ZrTi4C5 (space group I4/m) by GGA-PBEsol (remark: without LO-TO splitting) → highest phonon wavenumber at q = 0 (without LO–TO splitting) 692 cm^-1
intermetallic Mg5CdZn4Sn2 (space group I4/mmm, #139), +1.6% biaxial strain parallel to (001) by r²SCAN (remark: without LO-TO splitting) → highest phonon wavenumber at q = 0 (without LO–TO splitting) 237 cm^-1
titanium iridium phosphide TiIrP (space group F-43m, #216) by r²SCAN (remark: without LO-TO splitting) → highest phonon wavenumber at q = 0 (without LO–TO splitting) 294 cm^-1
PtIn2 (space group Fm-3m) by LDA (remark: without LO-TO splitting) → highest phonon wavenumber at q = 0 (without LO–TO splitting) 150 cm^-1